Simulation summary

Crystal; Space group; Functional; Remark; Formation energy from the elements [eV atom⁻¹]
ordered Zn₀.₅Hg₀.₅S₀.₇₅Se₀.₂₅; No. 6; DFT-r2SCAN; -; -0.56
AuGeP₂; No. 122; r2SCAN+SOC; doubtful: it includes the strain energy of another functional's geometry; -0.02